Simulation summary

Within r²SCAN+rVV10, the band of the O-H stretch of weakly hydrogen-bonded OH bonded to Si (the higher in wavenumber of 2 such; 3 modes per cell) at the reacting site before the step O-H* + MoOCl4 → O-MoOCl3* + HCl on Q³ α-cristobalite SiO2(101) surface (4.9 SiOH nm⁻²) (computational cell 1.6 nm² in area) (remark: not checked against measurements) is found to have a surface-normal component of the infrared intensity per cell of 11 km/mol.